Simulation summary

Calculations on K3UO4 (P2/c, no. 13) with r2SCAN+U yield an average QTAIM atomic volume of K of 19.9 Å^3, an average QTAIM atomic volume of U of 16.2 Å^3 and an average QTAIM atomic volume of O of 16.9 Å^3.

Calculations on NH4InI4 (I41/a, no. 88) with r2SCAN+rVV10 yield an average QTAIM atomic volume of N of 15.4 Å^3, an average QTAIM atomic volume of H of 3.4 Å^3, an average QTAIM atomic volume of In of 20.5 Å^3 and an average QTAIM atomic volume of I of 52.4 Å^3.

With r²SCAN, we obtain for Mg3NbRh4 (Pmmm, no. 47) an average QTAIM atomic volume of Mg of 5.2 Å^3, an average QTAIM atomic volume of Nb of 12.8 Å^3 and an average QTAIM atomic volume of Rh of 23.2 Å^3.

With r²SCAN, we obtain for Ca2Pt2In3Sn (Cm, no. 8) an average QTAIM atomic volume of Ca of 14.2 Å^3, an average QTAIM atomic volume of Pt of 27.7 Å^3, an average QTAIM atomic volume of In of 23.9 Å^3 and an average QTAIM atomic volume of Sn of 25.6 Å^3.

Calculations on Ba4PdZn (C2/c, no. 15) with r²SCAN yield an average QTAIM atomic volume of Ba of 44.0 Å^3, an average QTAIM atomic volume of Pd of 46.0 Å^3 and an average QTAIM atomic volume of Zn of 47.1 Å^3.

Calculations on C2H7N4NaO2 (Pnma) with r2SCAN+rVV10 yield an average QTAIM atomic volume of Na of 8.6 Å^3, an average QTAIM atomic volume of C of 8.3 Å^3, an average QTAIM atomic volume of O of 18.4 Å^3, an average QTAIM atomic volume of N of 12.8 Å^3 and an average QTAIM atomic volume of H of 3.6 Å^3.

Calculations on Na4UO5 (I4/m) with r²SCAN yield an average QTAIM atomic volume of Na of 8.1 Å^3, an average QTAIM atomic volume of U of 14.6 Å^3 and an average QTAIM atomic volume of O of 16.6 Å^3.

Calculations on Fe3Rh3Si2 (R3m) with r²SCAN yield an average QTAIM atomic volume of Fe of 10.2 Å^3, an average QTAIM atomic volume of Rh of 15.6 Å^3 and an average QTAIM atomic volume of Si of 11.6 Å^3.

With r²SCAN, we obtain for Sr6Ag2S (P21/c, no. 14) an average QTAIM atomic volume of Sr of 30.3 Å^3, an average QTAIM atomic volume of Ag of 66.4 Å^3 and an average QTAIM atomic volume of S of 36.3 Å^3.

With r2SCAN+rVV10, we obtain for Rb2NaTlAs2 (Ibam, no. 72) an average QTAIM atomic volume of Rb of 31.4 Å^3, an average QTAIM atomic volume of Na of 10.2 Å^3, an average QTAIM atomic volume of Tl of 26.4 Å^3 and an average QTAIM atomic volume of As of 44.3 Å^3.

With r2SCAN+rVV10, we obtain for CsHgInI4 (P21/m, no. 11) an average QTAIM atomic volume of Cs of 40.9 Å^3, an average QTAIM atomic volume of Hg of 44.0 Å^3, an average QTAIM atomic volume of In of 21.7 Å^3 and an average QTAIM atomic volume of I of 52.0 Å^3.

Calculations on Rb2Tl3InCl6 (C2/m, no. 12) with r2SCAN+rVV10 yield an average QTAIM atomic volume of Rb of 28.0 Å^3, an average QTAIM atomic volume of Tl of 32.8 Å^3, an average QTAIM atomic volume of In of 31.8 Å^3 and an average QTAIM atomic volume of Cl of 34.9 Å^3.

With r2SCAN+rVV10, we obtain for Ba2Pd4GeBi3 (P-4m2, no. 115) an average QTAIM atomic volume of Ba of 26.4 Å^3, an average QTAIM atomic volume of Pd of 22.7 Å^3, an average QTAIM atomic volume of Ge of 22.0 Å^3 and an average QTAIM atomic volume of Bi of 27.4 Å^3.

With r2SCAN+rVV10, we obtain for Rb2GeCl6 (Fm-3m) an average QTAIM atomic volume of Rb of 26.3 Å^3, an average QTAIM atomic volume of Ge of 8.8 Å^3 and an average QTAIM atomic volume of Cl of 29.2 Å^3.

With r²SCAN, we obtain for Ti6MoIr5 (Cmmm, no. 65) an average QTAIM atomic volume of Ti of 9.0 Å^3, an average QTAIM atomic volume of Mo of 17.8 Å^3 and an average QTAIM atomic volume of Ir of 21.4 Å^3.

With r²SCAN, we obtain for Remeika phase Y3Co4Ge13 an average QTAIM atomic volume of Y of 14.4 Å^3, an average QTAIM atomic volume of Co of 13.0 Å^3 and an average QTAIM atomic volume of Ge of 18.3 Å^3.

With r²SCAN, we obtain for LaPd6Si4 (P-6m2, no. 187) an average QTAIM atomic volume of La of 19.9 Å^3, an average QTAIM atomic volume of Pd of 17.0 Å^3 and an average QTAIM atomic volume of Si of 12.9 Å^3.

Calculations on Ba2Au6Si3 (P-62m, no. 189) with r²SCAN yield an average QTAIM atomic volume of Ba of 23.9 Å^3, an average QTAIM atomic volume of Au of 24.9 Å^3 and an average QTAIM atomic volume of Si of 15.8 Å^3.

With r²SCAN, we obtain for Ba3Sr7Ca2 (Cmmm, no. 65) an average QTAIM atomic volume of Ba of 50.0 Å^3, an average QTAIM atomic volume of Sr of 57.1 Å^3 and an average QTAIM atomic volume of Ca of 71.2 Å^3.

With r²SCAN, we obtain for ordered In0.5Al0.5N (Pna21, no. 33) an average QTAIM atomic volume of In of 14.5 Å^3, an average QTAIM atomic volume of Al of 3.9 Å^3 and an average QTAIM atomic volume of N of 16.2 Å^3.

Calculations on La5Sn3O (P63/mcm, no. 193) with r²SCAN yield an average QTAIM atomic volume of La of 24.9 Å^3, an average QTAIM atomic volume of Sn of 41.4 Å^3 and an average QTAIM atomic volume of O of 15.1 Å^3.

With r²SCAN, we obtain for Th2Co (C2/m) an average QTAIM atomic volume of Th of 27.5 Å^3 and an average QTAIM atomic volume of Co of 18.6 Å^3.

Calculations on pyrite-type palladium(II) fluoride with r²SCAN yield an average QTAIM atomic volume of Pd of 14.4 Å^3 and an average QTAIM atomic volume of F of 11.7 Å^3.

With r²SCAN, we obtain for MgAu6Ge (P4/mmm, no. 123) an average QTAIM atomic volume of Mg of 5.6 Å^3, an average QTAIM atomic volume of Au of 19.9 Å^3 and an average QTAIM atomic volume of Ge of 15.6 Å^3.